Bi4NO4Br (C2/m) was studied in PBEsol, where its average Br-site bond length (8 nearest neighbors) equals 3.188 Å.